## shorted capacitor of polar (Pca21) Hf0.5Zr0.5O2 (001) on Ti-ended TiN(111) and under Pd(111), 8 cation planes thick, ordered alloy, rock-salt TiN and fcc Pd strained to fit the film, abrupt single-domain model, polarization counted from cubic fluorite, polarized away from the top interface, at the interface that the polarization points toward
r2SCAN+rVV10 results
remark: not checked against measurements; the top electrode is strained by up to 5.4%; the film became distorted at an interface; the film reconstructed here
areal density of contacts from the film's Zr to the electrode's Ti: 13.9 per nm²
shortest length of contacts from the film's Zr to the electrode's Ti: 2.91 Å
mean length of contacts from the film's Zr to the electrode's Ti: 3.39 Å